Computed values

With rVV10, we obtain for a sheet of Bi2In2Sb2Te9 [C2/m] (2 layers) a cleaving energy of 0.4 J m⁻².
Calculations on an atomically thin sheet of InLuI6 [C2, No. 5] (2 layers) with HSE06+D3 yield a cleaving energy of 0.1 J m⁻².
Calculations on a sheet of ZrTi2SnSe8 [P2/m] (2 layers) with optPBE-vdW yield a cleaving energy of 0.3 J m⁻².
With rev-vdW-DF2, we obtain for an atomically thin sheet of CoFePBr [Pmm2, No. 25] (2 layers) a cleaving energy of 0.5 J m⁻².
With rVV10, we obtain for an atomically thin sheet of WTaS3Se [Cm, No. 8] (2 layers) a cleaving energy of 0.5 J m⁻².
With HSE06+D3, we obtain for a sheet of Cu2TeBr6 [R-3] (2 layers) a cleaving energy of 0.2 J m⁻².
Calculations on an atomically thin sheet of ordered GaTe0.5Se0.5 [Pnma, No. 62] (2 layers) with r²SCAN+D3(BJ) yield a cleaving energy of 0.2 J m⁻².
With rev-vdW-DF2, we obtain for a sheet of TlCuSe [P4/nmm] (2 layers) a cleaving energy of 0.4 J m⁻².
Calculations on a sheet of Hf4TiSSe9 [Cm] (2 layers) with r²SCAN+D3(BJ) (remark: doubtful: differences from other cells or methods may come from unequal k-meshes, smearings or other settings) yield a cleaving energy of 0.4 J m⁻².
Calculations on a sheet of Cu2CrS4 [P-42m] (1 layer) with rVV10 yield a cleaving energy of 0.4 J m⁻².
Calculations on an atomically thin sheet of copper peroxide [R-3m, No. 166] (4 layers) with rev-vdW-DF2 yield a cleaving energy of 0.5 J m⁻².
Calculations on an atomically thin sheet of Nb3Se2 [I4/mmm, No. 139] (2 layers) with rVV10 yield a cleaving energy of 0.5 J m⁻².
Calculations on an atomically thin sheet of Hf2S2SeTe [Pm, No. 6] (2 layers) with PET-OMat-S+D3(BJ) (machine-learned potential) yield a cleaving energy of 0.4 J m⁻².
With rVV10, we obtain for an atomically thin sheet of HgPH3 [P2_1/m, No. 11] (1 layer) a cleaving energy of 0.3 J m⁻².
With rVV10, we obtain for an atomically thin sheet of Pt4HfS2Se8 [Cm, No. 8] (2 layers) a cleaving energy of 0.4 J m⁻².
With rev-vdW-DF2, we obtain for a sheet of TiAsS4 [P2/m] (1 layer) a cleaving energy of 0.3 J m⁻².
Calculations on an atomically thin sheet of SbSe [C2/m, No. 12] (3 layers) with r²SCAN+D3(BJ) yield a cleaving energy of 0.4 J m⁻².
Calculations on an atomically thin sheet of Ta2PtS4Se2 [C2/m, No. 12] (1 layer) with rVV10 yield a cleaving energy of 0.4 J m⁻².
With PET-OMAD-S+D3(BJ) (machine-learned potential), we obtain for a sheet of LaH2I [P-3m1] (1 layer) a cleaving energy of 0.5 J m⁻².
With rVV10, we obtain for an atomically thin sheet of V2S [P4/nmm, No. 129] (3 layers) a cleaving energy of 0.6 J m⁻².
With HSE06+D3, we obtain for an atomically thin sheet of Bi2Sb2STe5 [P2/m, No. 10] (2 layers) a cleaving energy of 0.3 J m⁻².
With SCAN+rVV10, we obtain for an atomically thin sheet of W2O3I4 [C2/m, No. 12] (1 layer) a cleaving energy of 0.2 J m⁻².
Calculations on an atomically thin sheet of germanium monosulfide [P6_3mc, No. 186] (3 layers) with rev-vdW-DF2 yield a cleaving energy of 0.5 J m⁻².
With rVV10, we obtain for an atomically thin sheet of RhAg2Cl6 [R-3, No. 148] (2 layers) a cleaving energy of 0.3 J m⁻².
With rVV10, we obtain for an atomically thin sheet of TlCaI3 [P2_1/m, No. 11] (3 layers) a cleaving energy of 0.3 J m⁻².
With rVV10, we obtain for an atomically thin sheet of NbZrHfS6 [P312, No. 149] (1 layer) a cleaving energy of 0.4 J m⁻².
Calculations on an atomically thin sheet of W2Ta2S7Se [Cm, No. 8] (1 layer) with r²SCAN+D3(BJ) yield a cleaving energy of 0.5 J m⁻².
With MACE-MPA-0+D3(BJ) (machine-learned potential), we obtain for a sheet of LaHBr2 [P63/mmc] (2 layers) a cleaving energy of 0.2 J m⁻².
With PET-OMat-S+D3(BJ) (machine-learned potential), we obtain for a sheet of WSTe [P63mc] (2 layers) a cleaving energy of 0.7 J m⁻².
Calculations on an atomically thin sheet of WNbS2Se2 [C2/m, No. 12] (2 layers) with rVV10 yield a cleaving energy of 0.5 J m⁻².
With r²SCAN+D3(BJ)-ATM, we obtain for an atomically thin sheet of zirconium disulfide [R-3m, No. 166] (3 layers) a cleaving energy of 0.3 J m⁻².
Calculations on an atomically thin sheet of CaPS3 [R-3, No. 148] (1 layer) with PET-MAD-S 1.6+D3(BJ) (machine-learned potential) yield a cleaving energy of 0.2 J m⁻².